First-principles data

| Formula | Space group | Functional | Remark | Total magnetic moment per atom [μB per atom] | experimental value |
|---|---|---|---|---|---|
| Cs2MoICl5 | C2/m | r2SCAN+U+rVV10 | - | 0.00 | - |
| NdC4SeI | P-3m1 | r2SCAN meta-GGA | 4f moments left out | 0.00 | - |
| Na3PtH5 (sodium platinum hydride) | Imm2 | r2SCAN meta-GGA | - | 0.00 | - |
| CsRbSe | I4/m | r2SCAN+rVV10 | - | 0.00 | - |
| LiOsAlSi (lithium osmium aluminum silicide) | F-43m | GGA-PBE | - | 0.00 | - |
| alpha-MoO3 | Pnma | r2SCAN+rVV10 | - | 0.00 | - |
| RbPbBr3 (rubidium lead bromide) | Pnma | r2SCAN meta-GGA | - | 0.00 | - |
| BeAl2S4 (beryllium aluminum sulfide) | I-4 | r2SCAN meta-GGA | - | 0.00 | - |
| Ta2MoO8 (tantalum molybdenum oxide) | Cm | r2SCAN meta-GGA | - | 0.00 | - |
| Zr2C | P-3m1 | rev-vdW-DF2 | - | 0.00 | - |
| MnSb2F12 | P-1 | r2SCAN+U+rVV10 | - | 0.00 | - |
| GdGaF6 (gadolinium gallium fluoride) | Fm-3m | r2SCAN meta-GGA | - | 0.88 | - |
| D019 NbCo3 | - | r2SCAN meta-GGA | - | 0.00 | NbCo3 (C15, Fd-3m): saturation moment per atom = 0.128 μB |
| Cs2KRhBr6 (cesium potassium rhodium bromide) | P2_1/c | GGA-PBE | - | 0.00 | - |
| RbCuMn3Te4 | Imm2 | r2SCAN+rVV10 | the magnetic order is undecided | 0.00 | - |
| BeGa2S4 (beryllium gallium sulfide) | I-42m | HSEsol | - | 0.00 | - |
| Na2(HF2)F2 | P2/m | r2SCAN+rVV10 | the magnetic order is undecided | 0.14 | - |
| YMn2PdO6 (yttrium manganese palladium oxide) | Immm | r2SCAN meta-GGA | - | 0.00 | - |
| Mg2(BO3)F | Pnma | PBE0 | - | 0.00 | - |
| NiCO3 | R-3c | GGA-PBE | - | 0.00 | - |
| CsFe2As2 (cesium iron arsenide) | I4/mmm | r2SCAN meta-GGA | - | 0.00 | - |
| Ba3NiTa2O9 (barium nickel tantalum oxide) | P-3m1 | r2SCAN meta-GGA | - | 0.00 | - |
| CsSrCl3 (cesium strontium chloride) | Cmcm | r2SCAN+rVV10 | - | 0.00 | - |
| SbAs | Fm-3m | GGA-PBE | - | 0.00 | - |